Calculated properties

[DD-PBE0 on HSE06 geometries] wurtzite GaN (space group P63mc), Fe on Ga's site next to S on N's site, charge +1, spin 5/2, about C3v symmetry, nucleus: Ga with 4 N at 1.93 to 1.96 Å, 2.92 Å from the atom with the most spin, mean of 3 alike (remark: the isotropic part lacks core polarization): isotropic hyperfine parameter a(⁶⁹Ga) = 6.40 MHz, Ga-69 dipolar hyperfine constant A_dip (A∥ = A_iso + 2A_dip) = 1.12 MHz
[HSE] beta-gallium oxide (space group No. 12), vacancy-Hf pair (V_Ga–Hf_Ga), charge 0, spin 1, on the Ga site with 4 O at a mean 1.84 Å and the Ga site with 4 O at a mean 1.84 Å, about C2h symmetry, nucleus: Ga with 4 O at 1.82 to 1.86 Å, 4.28 Å from the atom with the most spin, mean of 2 alike (remark: the isotropic part lacks core polarization): isotropic hyperfine parameter a(⁶⁹Ga) = -2.11 MHz, Ga-69 dipolar hyperfine constant A_dip (A∥ = A_iso + 2A_dip) = 0.13 MHz